Compound	Case	Theory	Remark	E_B(Rh 3d5/2) (E_F = 0, calibrated to one experimental line) [eV]	ΔE_B(Rh 3d5/2) relative to the substrate line [eV]
bare Rh(111)	surface Rh atom (bonded to 9 Rh, and to F of the adsorbate; level with the adsorbate-free surface's top heavy atom; one of 6 alike) beside the adsorbed product of the step WF5* → WF4* + F* (earlier: WF6 dissociates at its bond to F), coverage 1.01 per nm²	RPBE ΔSCF on r²SCAN+rVV10 geometries	its lab check passed, but had no case like this; the product may have lower forms	306.85	-0.37